DFT results

Q: What does DFT-LDA give for FeB-type TiSi [No. 62] (-3% uniaxial strain along [100])?
A: The longest Ti bond length in the first coordination shell is 2.686 Å and the mean transverse strain ε_trans is 0.835 %.

Q: What does DFT (PBE) give for TiNbO4 [No. 29] (-1.2% biaxial strain in the (100) plane)?
A: The longest Ti bond length in the first coordination shell is 2.173 Å and the out-of-plane strain ε⊥ for the (100) orientation is 1.368 %.

Task: estimate the DFT (PBE) result for HfZr2TiSi4 [Pm] (+1% biaxial strain in the (001) plane).
Answer: longest Ti bond length in the first coordination shell 2.848 Å and out-of-plane strain ε⊥ for the (001) orientation -0.818 %

Task: estimate the DFT (PBE) result for HfTiO4 [P21] (+1% uniaxial strain along [100]).
Answer: longest Ti bond length in the first coordination shell 2.259 Å and mean transverse strain ε_trans -0.237 %

Task: estimate the PBE+D3(BJ) result for TiMo2ReS8 [No. 44] (-0.5% uniaxial strain along [100]).
Answer: longest Ti bond length in the first coordination shell 2.433 Å and mean transverse strain ε_trans 0.095 %

Q: What does r2SCAN meta-GGA give for TiSi2O6 [C2] (+2% uniaxial strain along [010])?
A: The longest Ti bond length in the first coordination shell is 1.809 Å and the mean transverse strain ε_trans is -0.012 %.

Q: What does DFT (PBE) give for NbTiSiGe [Pmmm] (at 2.5 GPa)?
A: The longest Ti bond length in the first coordination shell is 2.972 Å and the volumetric change is -1.789 %.

Task: estimate the DFT (PBE) result for TiTa2NbAl12 [No. 47].
Answer: longest Ti bond length in the first coordination shell 2.884 Å

Task: estimate the DFT (PBE) result for Li4TiO4 [Cmcm] (-1% uniaxial strain along [001]).
Answer: longest Ti bond length in the first coordination shell 1.838 Å and mean transverse strain ε_trans 0.298 %

Q: What does r2SCAN meta-GGA give for WTiO4 [No. 31] (+2% biaxial strain in the (001) plane)?
A: The longest Ti bond length in the first coordination shell is 2.054 Å and the out-of-plane strain ε⊥ for the (001) orientation is -2.534 %.

Task: estimate the r2SCAN+D3(BJ) result for TiBr4 [No. 15] (+2.4% biaxial strain in the (001) plane).
Answer: longest Ti bond length in the first coordination shell 2.738 Å and out-of-plane strain ε⊥ for the (001) orientation -0.734 %

Q: What does r2SCAN meta-GGA give for CaSrTi2O6 [No. 38] (-1% biaxial strain in the (001) plane)?
A: The longest Ti bond length in the first coordination shell is 2.047 Å and the out-of-plane strain ε⊥ for the (001) orientation is 0.743 %.